Crystal  System  Theory  Remark  Quadrupole coupling C_Q of ¹⁷O [MHz]
amorphous InGaZnO4 of low density (5.24 g/cm³)  O atom (bonded to 1 In and 2 Ga; 2.54 Å from the defect) at an O vacancy (charge +2; the missing O was bonded to 2 Ga and 1 Zn; nearest metals Zn at 2.8 Å, Ga at 3.0 Å, Ga at 3.1 Å, Ga at 3.1 Å and Zn at 3.1 Å)  LAK on r2SCAN geometries  such values missed their lab check; a learned potential made the glass; includes a lasting rearrangement of the glass  3.87